Q: What does Boltzmann equation in r2SCAN give for Hf2In6Li6Ni8Pb2TiZr5 (Cm) (remark: without scattering by electrons)?
A: The average lattice thermal conductivity at 300 K from the Boltzmann transport equation with r2SCAN is 0.84 W m⁻¹ K⁻¹.

Q: What does r2SCAN+rVV10 give for AlAs2GaGeSi (P63mc)?
A: The energy relative to competing phases is 37 meV atom⁻¹.

Task: estimate the r2SCAN+rVV10 result for Po2Te3 (R-3m).
Answer: plasma frequency along the a axis 10.66 eV, Drude plasma frequency for E ∥ b 10.66 eV, Drude plasma frequency for E ∥ c 9.97 eV and highest Drude plasma frequency along any direction 10.66 eV

Task: estimate the PBE0 result for Cs2KO8Rb3Ta2 (R3).
Answer: theoretical Eg 5.63 eV

Task: estimate the r2SCAN meta-GGA result for Cu3Ga (Fm-3m).
Answer: ρ_calc 8.89 g/cm^3, energy relative to competing phases 20 meV atom⁻¹, cohesion energy 3.72 eV/atom and D(EF) 0.26 per eV per atom

Task: estimate the Meep, on r2SCAN with the gap of HSE06 result for Co2Fe4TeSe5 (Pm) (gap: HSE06, wavelength: 193, period: 100, width: 30, height: 150).
Answer: extinction ratio of the wire grid at 193 nm 42.8 dB and wire grid polarizer transmission (193 nm) 29 %

Task: estimate the Boltzmann equation in r2SCAN+U, with Pt's mass set to 58.7 result for CdNiPtO4 (P4122) (temperature: 300, grain: 50, mass of: Pt, mass: 58.7) (remark: without scattering by spins).
Answer: orientation-averaged phonon thermal conductivity at 300 K from the Boltzmann transport equation using r²SCAN+U and a modified mass for one element 12.40 W m⁻¹ K⁻¹, maximum directional κ_lat at T = 300 K from the phonon BTE with r²SCAN+U force constants and an artificial mass for one element 13.56 W m⁻¹ K⁻¹, r2SCAN+U BTE phonon thermal conductivity κph in the direction of poorest heat conduction at 300 K, with one element's atomic mass changed 11.81 W m⁻¹ K⁻¹, lattice thermal conductivity anisotropy ratio κ_max/κ_min at 300 K (BTE, r2SCAN+U, one element's mass changed) 1.15, average isotopically pure lattice thermal conductivity at 300 K (BTE, r2SCAN+U, atomic mass of one element modified) 12.62 W m⁻¹ K⁻¹ and κ_lat(300 K) along the a axis from the BTE with r2SCAN+U force constants and mass substitution on one element 11.81 W m⁻¹ K⁻¹

Task: estimate the r2SCAN meta-GGA result for CuGdO2 (I41/amd).
Answer: net magnetization 0.00 Bohr magnetons per atom

Q: What does r2SCAN meta-GGA give for Co2Fe4S2Sb5Sr2Ta5 (I-4m2)?
A: The theoretical Eg is 0.00 eV.

Q: What does r2SCAN+rVV10 give for Ca3SnTe4 (Pm-3m)?
A: The enthalpy of formation is -1.51 eV/atom.

Q: What does phonons at Γ and the response to a field (r2SCAN) give for O8Pd3Sn (P21/c) (temperature: 900, bands: hse06, carriers: electrons, doping: 19)?
A: The static dielectric constant εs (AMSET input) is 18.4 and the effective polar-mode energy Epo is 47 meV.

Q: What does full matrix elements in PBEsol, on HSE06's bands give for Br4Ge (P-43m) (carriers: electrons)?
A: The μn computed using full matrix elements is 67 cm2/V·s.